According to HSE06 + spin-orbit coupling, n-type carriers in SrNb2O3(PO4)2 [R-3m] has a thermoelectric power (TEP) at 900 K with doping of 1e+18 per cubic centimetre of -771 μV/K, a thermoelectric power (TEP) at 900 K with doping of 1e+19 per cubic centimetre of -573 μV/K, a thermoelectric power (TEP) at 900 K with doping of 1e+20 per cubic centimetre of -380 μV/K and a thermoelectric power (TEP) at 900 K with doping of 1e+21 per cubic centimetre of -208 μV/K.

According to r2SCAN + spin-orbit coupling, holes in Ag2HgGeTe2Se2 [Fmm2] (remark: The undoped crystal's own electrons and holes change the coefficient by 10 μV/K or more up to 10¹⁹ per cm³ at 300 K, up to 10²⁰ at 600 K and up to 10²⁰ at 900 K, and the second set's often at heavier doping and lower temperature too. Those values, of which some even have their sign reversed, hang on the overlap, and on giving electrons and holes the same relaxation time. r2SCAN can close a real gap. HSE06 gives these bands a gap of 0.20 eV) has a thermoelectric power (TEP) at 900 K with doping of 1e+18 per cubic centimetre of -47 μV/K, a thermoelectric power (TEP) at 900 K with doping of 1e+19 per cubic centimetre of -31 μV/K, a thermoelectric power (TEP) at 900 K with doping of 1e+20 per cubic centimetre of 117 μV/K and a thermoelectric power (TEP) at 900 K with doping of 1e+21 per cubic centimetre of 124 μV/K.